Computed values

When Ca in an interstitial position in diamond cubic elemental silicon (lowest-energy configuration for each charge state) is calculated with HSE, the isotropic principal value of the elastic dipole (positive if it expands the crystal) (charge +2, Fermi level at the valence band top) is 14.7 eV.
When Zr on the Ni site in B2 nickel monoaluminide (Pm3̄m, #221) is calculated with RPBE (remark: not checked against measurements), the isotropic principal value of the elastic dipole (positive if it expands the crystal) is 16.3 eV.